DFT results

Compound & Symmetry & System & experiment & Functional & Remark & Result \\
\hline
zirconium trisulphide & Cmcm & +0.5% uniaxial strain along [001] & - & HSE06+D3 & - & cell volume per atom 21.5 Å³/atom \\
carborundum & P3m1 & +2% uniaxial strain along [1-100], other dimensions held & unstrained SiC (phase not stated): refractive index 2.67 (infrared) & GGA-PBEsol & - & optical absorption threshold at 10 per micron 4.469 eV; reflectivity at 589 nm 23.19 %; refractive index at 589 nm 2.857; extinction coefficient κ (λ = 589 nm) 0.000; refractive index at 193 nm 4.065; extinction coefficient κ (λ = 193 nm) 2.390 \\
LaNa2BiS4 & P-1 & -3% uniaxial strain along [001] & - & r2SCANh & - & computed bandgap energy 3.23 eV \\
sodium trichlorostannate & Pm & on the lattice of CuSnCl3 & - & HSE & - & computed lowest direct band-gap energy E_dir 4.268 eV \\
Ba3SrO4 & Cmmm & - & - & MGGAC & doubtful & CBM effective mass 0.52 m_0 \\
MgCd3Zn2Te6 & Cm & - & - & GGA-PBEsol & - & mh* (harmonic average over directions) 0.227 m_0 \\
RhNi2Cu2Al5 & P4mm & -0.5% biaxial strain in the (001) plane & - & r²SCAN & - & cell length a 2.926 Å; lattice parameter c 14.56 Å; ρ 6.427 g cm⁻³; average distance from each atom to its closest neighbor 2.511 Å; shortest Ni–X distance (X in the first shell) 2.464 Å; maximum first-shell Ni–neighbour separation r_max 2.926 Å \\
Cu7Ag & P-6m2 & +1.5% biaxial strain in the (10-10) plane & - & TASK & - & computed bandgap energy 0.00 eV \\
Hg3ZnS2Te2 & P3m1 & +2.4% biaxial strain in the (0001) plane & - & DFT-LDA & - & cell volume per atom 27.9 Å³/atom \\
MgPd3 & Pmmn & at 3 GPa & - & WC & - & density of states within about 0.2 eV of the Fermi energy 0.696 states/eV per atom \\
TiNbAu8Ag2 & P4/mmm & - & - & PET-OMat-S (machine-learned potential) & - & B0 128 GPa \\
KRbCd2Ir2Cl12 & C2 & -1% uniaxial strain along [100] & - & HSE & - & computed lowest direct band-gap energy E_dir 3.817 eV \\